Simulation summary

With r²SCAN+D3(BJ), we obtain for sulfur replacing selenium (S_{Se}) (site 2 of 4) in WHf₃Se₈ (tungsten hafnium selenide) [Pmm2] (on 1 of 16 sublattice sites) a lattice constant a of 3.538 Å, a lattice constant b of 12.96 Å, a lattice constant c of 6.201 Å, a mean distance from the doped site to its 3 nearest neighbours of 2.537 Å and a change in volume per atom of -0.604 %.

Calculations on Sn3Ge [P-4m2] (under -1.6% of biaxial strain in the (001) plane) with GGA-PBE yield a lattice constant a of 4.478 Å and a lattice constant c of 6.547 Å.

With r²SCAN+D3(BJ), we obtain for Hf₂SSe₂Te [P3m1] a lattice constant a of 3.760 Å and a lattice constant c of 12.57 Å.

Calculations on Pt₄SeS₇ [P3m1] with r²SCAN+D3(BJ) yield a lattice constant a of 7.144 Å, a lattice constant c of 5.117 Å, a density of 7.958 g/cm³, a mean distance to the nearest neighbour of 2.395 Å and a mean spacing of the layers of 5.117 Å.